At the LAK on r2SCAN geometries level, Si-substituted GaN (P63mc, N-site dopant fraction 2.08%, dopant density 9.2×10²⁰ cm⁻³) (periodic charge-neutral doping, pristine r2SCAN lattice constants, SOC not included) (remark: not checked against measurements; the valence band edge is ill-defined) shows a theoretical average majority-spin in-gap impurity band energy relative to the VBM of 0.58 eV, a theoretical energy of the in-gap impurity band bottom in the majority-spin channel with respect to the valence band edge of 0.46 eV, a theoretical in-gap IB maximum, E$_{max}$ − E$_v$ (majority spin) of 0.64 eV, an occupation of the spin-up (majority) impurity band in the bandgap of 100 %, a Si site-projected character of the majority-spin impurity band (IB) within the bandgap of 22 % and a contribution of the atoms neighboring Si to the majority-spin in-gap impurity band of 25 %.
At the r²SCAN level, β-Ga$_2$O$_3$ (space group C2/m) doped with 3.2×10²¹ cm⁻³ W (8.33% substitution on the Ga sublattice) (neutral dopant in a periodic supercell, site coordinated by 6 O, undoped r2SCAN lattice parameters, C$_s$ site symmetry, without SOC) (remark: not checked against measurements; dopant states pin the Fermi level, so the carrier count is an estimate) shows a theoretical average majority-spin in-gap impurity band energy relative to the VBM of 3.03 eV, a theoretical energy of the in-gap impurity band bottom in the majority-spin channel with respect to the valence band edge of 2.82 eV, a theoretical in-gap IB maximum, E$_{max}$ − E$_v$ (majority spin) of 3.15 eV, an occupation of the spin-up (majority) impurity band in the bandgap of 100 %, a W site-projected character of the majority-spin impurity band (IB) within the bandgap of 80 % and a contribution of the atoms neighboring W to the majority-spin in-gap impurity band of 10 %.